Calculated properties

Within r²SCAN ΔSCF on r²SCAN+rVV10 geometries, a surface Hf atom (bonded to 6 O, and to O of the adsorbate; 1.8 Å below the adsorbate-free surface's top heavy atom; one of 2 alike) beside reacted MeSO3H (split into CH3O3S (on Hf) and H (on O)) on (-111)-oriented monoclinic HfO<sub>2</sub> after surface hydroxylation (2.3 × 10¹⁴ terminal and 2.3 × 10¹⁴ bridging OH groups/cm²) (adsorbed at an areal density of 0.76/nm²) (remark: its lab check passed, but had no case like this; other products may be lower; less sure for a transition metal in a compound) is found to have a Hf 4f7/2 relative binding energy (substrate line set to zero) of 0.13 eV, an initial-state component of the Hf 4f7/2 binding energy shift with respect to the substrate line of 0.06 eV and a final-state relaxation term in BE(Hf 4f7/2) − BE(substrate Hf 4f7/2) of 0.07 eV.